First-principles data

Task: estimate the r²SCAN+rVV10 result for a wurtzite-type GaN(0001) layer contacted on both sides by grounded NiAl(110) electrodes (8 cation planes thick, CsCl-type NiAl strained to fit the film, abrupt single-domain model, at the interface that the polarization points away from) (remark: not checked against measurements).
Answer: areal density of contacts from the film's Ga to the electrode's Ni 6.8 per nm², shortest length of contacts from the film's Ga to the electrode's Ni 2.80 Å, mean length of contacts from the film's Ga to the electrode's Ni 2.84 Å, areal density of contacts from the film's Ga to the electrode's Al 4.6 per nm², shortest length of contacts from the film's Ga to the electrode's Al 2.90 Å and mean length of contacts from the film's Ga to the electrode's Al 2.91 Å